| Crystal | System | Functional | Remark | Fermi level above the amorphous InGaZnO4 VBM at which charge states +5 and +4 have equal formation energy [eV] |
|---|---|---|---|---|
| substitutional C on the O site plus added F near the a-SiO2/a-InGaZnO4 heterointerface (interface model 2) | 3.7 angstroms inside the InGaZnO4 (amorphous) from interface 1 | TASK | one site in one model; one charge is only metastable; includes a wider rearrangement of the stack; an unsure charge correction; the same calculation in HSE06 missed its lab check | 3.69 |